r²SCAN gives MgPt(CN)2 (space group Amm2, no. 38) a volume of 14.5 A^3/atom.

GGA-PBE predicts that NiMnTeO6 (space group P312, no. 149) has a volume of 10.8 A^3/atom.